Calculations on the reaction RuOF4* + Zn* → RuOF3* + ZnF* on Ru(0001) with RPBE//rev-vdW-DF2 (remark: the saddle is only one stage's, and another may be higher; DFT didn't follow the whole path; the top lies below the separated reactants or products) yield a transition-state energy relative to the separately adsorbed reactants of -0.01 eV. Calculations on the reaction of adsorbed Cp with adsorbed atomic O to form adsorbed cyclo[CCHCHCHCH] and adsorbed OH on Mo(321) with RPBE//rev-vdW-DF2 yield a transition-state energy relative to the separately adsorbed reactants of 1.09 eV. Calculations on cyclo[C(CHCH)CHCHCHCH](ads) + O(ads) → cyclo[C(CHC)CHCHCHCH](ads) + OH(ads) on Rh(111) with r2SCAN+rVV10//rev-vdW-DF2 (remark: the same calculation in rev-vdW-DF2 missed its lab check; the slab's lower magnetic state isn't used) yield a transition-state energy relative to the separately adsorbed reactants of 1.40 eV. Calculations on the reaction Ir(CH2CHCH2)(CO)3* + O* → Ir(CO)3* + CH2CH(CH2)O* on the Ir(211) surface with r2SCAN+rVV10//rev-vdW-DF2 (remark: the same calculation in rev-vdW-DF2 missed its lab check; the barrier may be far too high, as the path may not begin at the reactant's lowest pose; only an estimate, as no saddle converged; further bonds break past the saddle) yield a transition-state energy relative to the separately adsorbed reactants of 1.53 eV.